Task: estimate the N12 result for a substitutional bismuth impurity at the germanium site in RbGeFBr2 (P2_1/m, No. 11) (1 of 6 replaced).
Answer: total spin moment per cell 1 Bohr magnetons and maximum site-projected spin moment 0.397 Bohr magnetons

Task: estimate the r²SCAN+rVV10 result for a neutral fluorine monovacancy (next to 2 Ca, 8 F, 1 La and 1 Na) in NaCaLaF6 (P3, No. 143) (27-atom supercell).
Answer: total spin moment per cell 1 Bohr magnetons and maximum site-projected spin moment 0.103 Bohr magnetons

Q: What does DFT-LDA give for Ta substituting for Hf in Ba2HfSe4 (P21/m) (1 in 4)?
A: The total spin moment per cell is 0.984 Bohr magnetons and the maximum site-projected spin moment is 0.410 Bohr magnetons.

Task: estimate the HSE result for a neutral cesium monovacancy in double perovskite dicesium sodium yttrium hexachloride (30-atom supercell) (remark: doubtful).
Answer: total spin moment per cell 1 Bohr magnetons

Task: estimate the HSE result for a substitutional rubidium impurity at the cesium site in Cs2KNiF6 (Fm-3m, No. 225) (1 of 8 replaced).
Answer: total spin moment per cell 4 Bohr magnetons and maximum site-projected spin moment 0.907 Bohr magnetons

Q: What does GGA-PBEsol give for a substitutional lead impurity at the thallium site (site 2 of 2) in YTl2InBr6 (R3, No. 146) (1 of 6 replaced)?
A: The total spin moment per cell is 1 Bohr magnetons and the maximum site-projected spin moment is 0.273 Bohr magnetons.

Task: estimate the mTASK result for a substitutional cadmium impurity at the silicon site in eulytine (bismuth orthosilicate) (1 of 6 replaced).
Answer: total spin moment per cell 2.002 Bohr magnetons and maximum site-projected spin moment 0.154 Bohr magnetons

Q: What does r²SCAN give for a substitutional bismuth impurity at the sulfur site (site 1 of 3) in Y3CuSnS7 (P6_3, No. 173) (1 of 14 replaced)?
A: The total spin moment per cell is 1 Bohr magnetons and the maximum site-projected spin moment is 0.278 Bohr magnetons.

Q: What does GGA-PBEsol give for a substitutional chromium impurity at the lithium site in LiLa2FeO6 (R-3, No. 148) (1 of 4 replaced) (remark: not the ground state)?
A: The total spin moment per cell is 12.92 Bohr magnetons and the maximum site-projected spin moment is 2.091 Bohr magnetons.

Task: estimate the OFR2 result for a neutral H interstitial in Cs2CuMnCl6 (I4/mmm) (30-atom cell).
Answer: total spin moment per cell 13 Bohr magnetons and maximum site-projected spin moment 4.281 Bohr magnetons

Q: What does GGA-PBEsol give for a substitutional nitrogen impurity at the oxygen site (site 1 of 2) in La3YO6 (R-3, No. 148) (1 of 24 replaced)?
A: The total spin moment per cell is 1 Bohr magnetons and the maximum site-projected spin moment is 0.663 Bohr magnetons.

Task: estimate the DFT-LDA result for neutral interstitial gallium in GaBP2 (Pmc2_1, No. 26) (32-atom supercell) (remark: doubtful).
Answer: total spin moment per cell 0.222 Bohr magnetons and maximum site-projected spin moment 0.055 Bohr magnetons

Task: estimate the mTASK result for Ga substituting for Pd in PdSnSe3 (C2/m) (1 in 6).
Answer: total spin moment per cell 1 Bohr magnetons and maximum site-projected spin moment 0.253 Bohr magnetons

Task: estimate the GGA-PBEsol result for a substitutional zinc impurity at the aluminum site in tialite (dialuminium titanium pentaoxide) (1 of 12 replaced).
Answer: total spin moment per cell 1 Bohr magnetons and maximum site-projected spin moment 0.208 Bohr magnetons

Task: estimate the GGA-PBEsol result for a substitutional antimony impurity at the tin site in Mg4HfSnO8 (F-43m, No. 216) (1 of 4 replaced).
Answer: total spin moment per cell 0.926 Bohr magnetons and maximum site-projected spin moment 0.124 Bohr magnetons

Task: estimate the GGA-PBEsol result for a neutral cadmium monovacancy (site 1 of 3) in ordered Mg0.4Cd0.6Se0.4Te0.6 (Imm2, No. 44) (30-atom supercell) (remark: doubtful: the moment doesn't fit the electron count, so bands are partly filled on this k-mesh).
Answer: total spin moment per cell 0.767 Bohr magnetons and maximum site-projected spin moment 0.128 Bohr magnetons

Q: What does vdW-DF2 give for a substitutional molybdenum impurity at the antimony site in KB2SbO6 (R-3, No. 148) (1 of 4 replaced)?
A: The total spin moment per cell is 1 Bohr magnetons and the maximum site-projected spin moment is 0.734 Bohr magnetons.

Q: What does HSE give for a neutral tellurium-on-indium antisite in BaIn2Te4 (I422, No. 97) (28-atom supercell)?
A: The total spin moment per cell is 1 Bohr magnetons and the maximum site-projected spin moment is 0.284 Bohr magnetons.

Q: What does rVV10 give for a substitutional germanium impurity at the gallium site (site 2 of 4) in ordered In0.5Ga0.5Se0.125Te0.875 (Pm, No. 6) (1 of 8 replaced) (remark: doubtful: the moment doesn't fit the electron count, so bands are partly filled on this k-mesh)?
A: The total spin moment per cell is 0.555 Bohr magnetons and the maximum site-projected spin moment is 0.066 Bohr magnetons.

Q: What does GGA-PBEsol give for a substitutional aluminum impurity at the lead site in scrutinyite (plumbic oxide) (1 of 8 replaced)?
A: The total spin moment per cell is 1.074 Bohr magnetons and the maximum site-projected spin moment is 0.421 Bohr magnetons.

Q: What does TM give for Y substituting for Sc in Sc2Mn2O7 (Fd-3m) (1 in 8)?
A: The total spin moment per cell is 24 Bohr magnetons and the maximum site-projected spin moment is 2.778 Bohr magnetons.

Task: estimate the r²SCAN+D3(BJ)-ATM result for Be substituting for Ga (4-fold site) in β-Ga2O3 (C2/m) (1 in 16).
Answer: total spin moment per cell 1 Bohr magnetons and maximum site-projected spin moment 0.674 Bohr magnetons

Task: estimate the SOGGA result for a substitutional sulfur impurity at the iodine site (site 2 of 2) in K2NaYI6 (R3, No. 146) (1 of 18 replaced).
Answer: total spin moment per cell 1.001 Bohr magnetons and maximum site-projected spin moment 0.420 Bohr magnetons

Task: estimate the GGA-PBEsol result for a substitutional boron impurity at the silicon site in K3SiTe3 (C2/m, No. 12) (1 of 4 replaced) (remark: doubtful: the moment doesn't fit the electron count, so bands are partly filled on this k-mesh).
Answer: total spin moment per cell 0.750 Bohr magnetons and maximum site-projected spin moment 0.079 Bohr magnetons

Task: estimate the r²SCAN result for a neutral iodine monovacancy (3-fold site) in vacancy-ordered double perovskite rubidium hexaiodotellurate(IV) (P4/mnc, No. 128) (36-atom supercell).
Answer: total spin moment per cell 1 Bohr magnetons and maximum site-projected spin moment 0.388 Bohr magnetons

Task: estimate the MVS result for a substitutional rhenium impurity at the silicon site in 3C-carborundum (F-43m, No. 216) (1 of 27 replaced) (remark: doubtful: the moment doesn't fit the electron count, so bands are partly filled on this k-mesh).
Answer: total spin moment per cell 2.333 Bohr magnetons and maximum site-projected spin moment 1.525 Bohr magnetons

Q: What does TASK give for a substitutional oxygen impurity at the nitrogen site (site 2 of 3) in alpha-phosphorus(V) nitride (C2/c, No. 15) (1 of 20 replaced)?
A: The total spin moment per cell is 1 Bohr magnetons and the maximum site-projected spin moment is 0.300 Bohr magnetons.

Q: What does r²SCAN give for a neutral N vacancy (site 2 of 6) in GaAl5N6 (P3m1) (48-atom cell) (remark: doubtful)?
A: The total spin moment per cell is 0.125 Bohr magnetons and the maximum site-projected spin moment is 0.009 Bohr magnetons.

Q: What does DFT-LDA give for a neutral scandium monovacancy in MgScAlO4 (Imma, No. 74) (28-atom supercell)?
A: The total spin moment per cell is 3 Bohr magnetons and the maximum site-projected spin moment is 0.343 Bohr magnetons.

Task: estimate the DFT-LDA result for Mn substituting for Cu in NaCuZrS3 (Cmcm) (1 in 6) (remark: doubtful: the moment doesn't fit the electron count, so bands are partly filled on this k-mesh).
Answer: total spin moment per cell 4.138 Bohr magnetons and maximum site-projected spin moment 3.933 Bohr magnetons

Task: estimate the GGA-PBEsol result for N substituting for O (next to 2 V) in K2CoV2O7 (P-421m) (1 in 14).
Answer: total spin moment per cell 7 Bohr magnetons and maximum site-projected spin moment 2.531 Bohr magnetons

Task: estimate the GGA-PBEsol result for a neutral potassium monovacancy (site 2 of 2) in K4Hf5O12 (P-3m1, No. 164) (42-atom supercell) (remark: doubtful: the moment doesn't fit the electron count, so bands are partly filled on this k-mesh).
Answer: total spin moment per cell 0.739 Bohr magnetons and maximum site-projected spin moment 0.167 Bohr magnetons